Calculated properties

the gas-phase dissociative electron attachment e⁻ + GaMe2(NH2) → GaMe(NH2) + CH3⁻ was studied in CCSD(T)//ωB97X-D3(BJ) (remark: not checked against measurements), where its thermochemical threshold energy at 0 K equals 3.26 eV.